First-principles data

Task: estimate the GFN1-xTB (tight binding) result for orthorhombic GaB4N3P2 in Imm2, No. 44.
Answer: minimum optical phonon frequency ω_min at the Γ point (imaginary modes negative) 129.4 cm-1